First-principles data

Rb2ZnAlAs2Br [I-4m2] (temperature: 300, mass of: Al, mass: 69.7) was studied in Boltzmann equation in r²SCAN, with Al's mass set to 69.7, where its average lattice thermal conductivity at 300 K (BTE, r2SCAN) with the atomic mass of one element changed equals 1.41 W/m·K, its maximum directional κ$_{L}$ at 300 K from the r2SCAN phonon Boltzmann transport equation with one element's mass modified equals 1.84 W/m·K, its lowest directional κ$_{L}$ at 300 K (r2SCAN, phonon BTE, mass of one element altered) equals 0.54 W/m·K, its ratio of κ$_{ph}$ along the most conductive direction to that along the least conductive at 300 K with one element assigned a different mass (Boltzmann transport, r²SCAN meta-GGA) equals 3.43, its direction-averaged κ$_{L}$ at 300 K without isotope scattering (r2SCAN phonon BTE, modified atomic mass for one element) equals 1.41 W/m·K and its mean fractional linewidth ⟨Γ/ω⟩ at T = 300 K from the phonon BTE (r2SCAN, one element assigned a different mass) equals 2.75 %.